amorphous InGaZnO4 of low density (5.53 g/cm³), Ga atom (neighbours O at 1.82, 1.86, 1.90 and 1.91 Å; nearest metal In at 3.03 Å), defect-free, quenched sample 4
functional: HSE06 ΔSCF on r2SCAN geometries
remark: not checked against measurements; a learned potential made the glass
core-level Ga 2p binding-energy shift (relative to its element's mean in the defect-free film): 0.23 eV

OH-terminated α-cristobalite SiO₂(101) bearing 4.9 single Si–OH groups per square nanometer, C atom (bonded to H, O and 2 C; one of 4 alike) of intact adsorbed Hf(OiPr)4, coverage = 0.61/nm2
functional: r2SCAN ΔSCF on r2SCAN+rVV10 geometries
remark: not checked against measurements; at best metastable, as a reacted form is lower
core-level C 1s binding-energy shift (relative to C bonded to H, O and 2 C in gaseous Hf(OiPr)4): -0.16 eV
initial-state part of the C 1s shift (relative to C bonded to H, O and 2 C in gaseous Hf(OiPr)4): 0.32 eV
final-state (screening) part of the C 1s shift (relative to C bonded to H, O and 2 C in gaseous Hf(OiPr)4): -0.48 eV

monoclinic hafnium oxide (space group P2₁/c, monoclinic), iridium at the hafnium position, M_tot = 1 μ_B at q = 0, M_tot = 0 μ_B at q = -1
functional: r2SCAN + one-dimensional multiphonon theory with HSE06 coupling
remark: other routes probably dominate; such values missed their lab check badly, and real capture can be far faster
direct multiphonon capture cross-section at 300 K (electron capture at charge 0): 3.3e-23 cm²